* tetragonal spinel Cu2GeO4: r²SCAN ∂Pa/∂T at constant strain at 300 K 2.4 MPa/K, thermal pressure coefficient along the b axis at 300 K 2.4 MPa/K, ∂Pc/∂T at constant strain at 300 K 1.7 MPa/K
* Zn2Sn2AsP3 (C2, monoclinic): r²SCAN (remark: signs depend on the cell's orientation) r12^el -2.75 pm/V, r61^el -2.80 pm/V, r32^el 2.52 pm/V, r43^el 2.48 pm/V, r41^el 2.11 pm/V, r52^el 2.10 pm/V
* CaGa4O7 (C2/c), holes: HSE06 + SOC thermoelectric power (TEP) at 900 K with doping of 1e+18 per cubic centimetre 738 μV K⁻¹, thermoelectric power (TEP) at 900 K with doping of 1e+19 per cubic centimetre 540 μV K⁻¹, thermoelectric power (TEP) at 900 K with doping of 1e+20 per cubic centimetre 340 μV K⁻¹, thermoelectric power (TEP) at 900 K with doping of 1e+21 per cubic centimetre 134 μV K⁻¹
* Sr4GaTaO8 (Cmmm), holes: HSE06 + SOC thermoelectric power (TEP) at 900 K with doping of 1e+18 per cubic centimetre 782 μV K⁻¹, thermoelectric power (TEP) at 900 K with doping of 1e+19 per cubic centimetre 584 μV K⁻¹, thermoelectric power (TEP) at 900 K with doping of 1e+20 per cubic centimetre 386 μV K⁻¹, thermoelectric power (TEP) at 900 K with doping of 1e+21 per cubic centimetre 194 μV K⁻¹